{"compound": "amorphous SiO2 surface with an OH density of 4.1 nm⁻²", "system": "reaction O-H* + RuCpEt(CO)2 → O-RuEt(CO)2* + CpH (RuCpEt(CO)2 = dicarbonyl(cyclopentadienyl)(ethyl)ruthenium) at a full inhibitor layer of (dimethylamino)trimethylsilane (bound by SiMe3(NMe2) + H* → SiC3H9* + C2H7N; 2.8 per nm²), 1.45 nm² cell, gas at 10 Pa", "method": "transition-state theory on r²SCAN+rVV10", "remark": "not checked against measurements; a higher saddle may lie on the way; an unconfirmed saddle; one patch of a glass that a learned potential made; the separated products may be too high; the slab has a lower form; with estimated vibrations", "log10 of the site-normalised net rate (s⁻¹) at 150 °C, parallel reactions not considered": -32.6, "log10 of the site-normalised net rate (s⁻¹) at 250 °C, parallel reactions not considered": -26.8, "log10 of the site-normalised net rate (s⁻¹) at 350 °C, parallel reactions not considered": -22.8}